Computed values

Ga<sub>2</sub>TeSe (#156), neutral V<sub>Ga</sub> (site 6 of 6), 36-atom cell, from the pure elements / PET-OMat-S+D3(BJ) (machine-learned potential) / defect formation enthalpy ΔH<sub>f</sub>: 1.77 eV
CoIrW<sub>6</sub> (#200), neutral Ir<sub>W</sub>, 32-atom cell / DFT-r2SCAN / DOS near E<sub>F</sub> (about ±0.4 eV): 0.840 states/eV per atom / spin polarization near the Fermi level: -7.55 % / total spin magnetic moment of the cell: 9.968 μB / maximum site-projected spin moment: 1.739 μB
BaIr2In5 (Immm) / PET-MAD-S 1.6 (machine-learned potential) (remark: without LO-TO splitting) / ω<sub>max</sub>(Γ): 238 cm-1
TaWVC<sub>3</sub> (11-20) surface (#156), 6.1 Å film / DFT-PBEsol / surface energy γ: 3.13 J/m2
AlGa<sub>4</sub>P<sub>4</sub>As (#119) / DFT-HSE06 / computed direct band gap: 2.110 eV
beta-magnesium orthosilicate, Pb<sub>Si</sub>, 1 in 8 / DFT-HSE06 / ΔE<sub>sub</sub>: 7.37 eV
Sn<sub>4</sub>SiGe<sub>5</sub> (#8), neutral V<sub>Sn</sub> (site 3 of 4), 30-atom cell / DFT-HSE06 / DOS near E<sub>F</sub> (about ±0.4 eV): 0.168 states/eV per atom
B<sub>3</sub>P<sub>2</sub>Sb (#156), neutral B<sub>P</sub> (site 4 of 4), 48-atom cell, from the pure elements / DFT (LDA) (remark: doubtful: it includes the strain energy of another functional's geometry) / defect formation enthalpy ΔH<sub>f</sub>: 3.30 eV
Sn<sub>2</sub>GeTe<sub>4</sub> (#2), Sb<sub>Sn</sub>, 1 in 10 / DFT-PBEsol / DOS near E<sub>F</sub> (about ±0.4 eV): 0.376 states/eV per atom
Pd<sub>4</sub>Lu (#87) / BEEF-vdW (remark: doubtful: it includes the strain energy of another functional's geometry) / formation energy from the elements: -0.65 eV/atom
GaCuTi<sub>4</sub>N<sub>2</sub> (#187), Mn<sub>Cu</sub>, 1 in 4 / HISS / DOS near E<sub>F</sub> (about ±0.4 eV): 0.316 states/eV per atom / spin polarization near the Fermi level: 0.51 % / total spin magnetic moment of the cell: 4.023 μB / maximum site-projected spin moment: 4.481 μB
NbMoW2 (Imm2) / OFR2 / DOS near E<sub>F</sub> (about ±0.4 eV): 0.445 states/eV per atom / NbMo<sub>3</sub>–NbW<sub>3</sub> mixing energy (Immm endmembers as reference): 10.27 meV/atom
BeNaP (#129) / rMGGAC (remark: doubtful) / electron effective mass: 0.50 m_0
Ga<sub>2</sub>BaGe<sub>2</sub> (#164) / SevenNet-l3i5 (machine-learned potential) / formation energy from the elements: -0.40 eV/atom
Al2SiS (I-42d), Se substituting for S, 6.25% Se / DD-r2SCANH / computed maximum bandgap in the neighbourhood of the Fermi energy: 1.927 eV / computed HOMO-LUMO gap: 1.927 eV
KIO3 (R3c), Ba substituting for K, 1 in 8 / DFT-PBEsol (remark: doubtful) / c-axis length: 15.45 angstrom
FeRuTi<sub>6</sub> (100) surface (#139), 8.5 Å film / DFT-HSE06 (remark: doubtful: it includes the strain energy of another functional's geometry) / surface energy γ: 2.11 J/m2
Cu2ZnSiS4 (Pmn21), Ge substituting for Si, 1 in 4 / DFT-HSE06 / computed maximum bandgap in the neighbourhood of the Fermi energy: 2.357 eV / computed HOMO-LUMO gap: 2.357 eV [expt.: undoped Cu2ZnSiS4 (orthorhombic, wurtzite-derived, Pmn21): band gap 3.25 eV]
AlInAsSb (110) surface (#31), 15.0 Å film / DFT-r2SCAN / electron affinity: 3.89 eV
AlIn<sub>6</sub>P<sub>4</sub>As<sub>3</sub> (#8), neutral V<sub>In</sub> (site 5 of 6), 42-atom cell / DFT-r2SCAN / average nearest-neighbor outward relaxation at the defect site: -0.235 angstrom / max. displacement of host atoms: 0.343 angstrom
strontium selenate (001) surface (#88), 12.1 Å film / HLE17 / E<sub>vac</sub> − E<sub>VBM</sub>: 9.00 eV
V<sub>2</sub>MgO<sub>2</sub>F<sub>6</sub> (#5) / PBEsol+DMFT / largest paramagnetic-state d-shell local moment at long times: 1.009 μB / maximum instantaneous local moment of a d shell: 1.534 μB
CuNiRu<sub>2</sub> (110) surface (#123), 9.0 Å film / vdW-DF3-opt2 (remark: doubtful: it includes the strain energy of another functional's geometry) / surface energy γ: 2.74 J/m2
In<sub>2</sub>Au<sub>6</sub>Pd (#12) / r2SCAN+SOC / computed energy band gap: 0.00 eV
RuLaGeSi<sub>2</sub> (#107), Lu<sub>La</sub>, 1 in 9 / HSE12s / DOS near E<sub>F</sub> (about ±0.4 eV): 0.297 states/eV per atom
Mo<sub>2</sub>BaO<sub>6</sub> (#162) / DFT-r2SCAN / formation energy from the elements: -2.44 eV/atom
Mn3Pt12Ga (P4/mmm), Ir substituting for Pt (site 3 of 5), 8.33% Ir / BLYP / DOS near E<sub>F</sub> (about ±0.4 eV): 0.756 states/eV per atom / spin polarization near the Fermi level: 30.40 % / total spin magnetic moment of the cell: 12.05 μB / maximum site-projected spin moment: 3.640 μB
AlRh<sub>2</sub>Mo (#123), neutral V<sub>Mo</sub>, 32-atom cell / DFT-r2SCAN / DOS near E<sub>F</sub> (about ±0.4 eV): 0.491 states/eV per atom
Sn<sub>2</sub>Hf<sub>3</sub>S<sub>3</sub>Se<sub>7</sub> (#156), As<sub>S</sub> (site 2 of 3), 1 in 9 / r2SCAN+D3(BJ) / ΔE<sub>sub</sub>: 2.88 eV
beta-indium monoselenide (#194), C<sub>In</sub>, 1 in 16 / r2SCAN+D3(BJ) (remark: doubtful: the moment doesn't fit the electron count, so bands are partly filled on this k-mesh) / total spin magnetic moment of the cell: 0.556 μB / maximum site-projected spin moment: 0.103 μB
stannite HgCu<sub>2</sub>SiTe<sub>4</sub> (#121) / DFT-PBEsol / lattice parameter a: 6.113 angstrom / c-axis length: 11.77 angstrom / ρ<sub>calc</sub>: 6.537 g/cm3 / mean distance to the closest neighbouring atom: 2.585 angstrom / shortest interatomic distance d<sub>min</sub>: 2.548 angstrom [expt.: a = 6.092, c = 11.831 Å (stannite, 300 K), density 6.551 g/cm³ (stannite, 300 K, X-ray)]
cerium fluorosulfide (001) surface (#129), 13.8 Å film / HSE12s (remark: doubtful: the cells may be in different spin or electronic states, so their differences needn't come from the stated change) / net magnetization: 0.33 μB/atom